r2SCAN+rVV10 gives a single Cu adatom at an W-substituted A-type step of Cu(111), with every second edge atom replaced by W (remark: this method missed its lab check on barriers; the slab's magnetism may be an artefact; the added element's arrangement is assumed) a hopping barrier on the upper terrace of 0.070 eV, a hopping barrier along the step's foot of 0.381 eV, a barrier for descending the step by a hop, from its upper edge of 0.330 eV, a Ehrlich-Schwoebel barrier by a hop (descent saddle less terrace saddle) of -0.037 eV, a barrier for descending the step by exchange, from its upper edge of 0.142 eV and a Ehrlich-Schwoebel barrier by exchange (descent saddle less terrace saddle) of -0.225 eV.